DFT results

## Ir2Pd (space group I4/mmm), +1.6% biaxial strain in the (001) plane
PBEsol results
lattice constant a: 2.764 Å
lattice constant c: 11.36 Å
density: 18.79 g/cm³
mean distance to the nearest neighbour: 2.682 Å
shortest distance from Pd to its first shell of neighbours: 2.761 Å
longest distance from Pd to its first shell of neighbours: 2.764 Å

## Co2AuNiAs2 (space group P-62m)
LDA results
remark: doubtful: the average over energy may be far from the value at the Fermi level itself, and can even change the other way
density of states within about 0.4 eV of the Fermi level: 0.931 states/eV per atom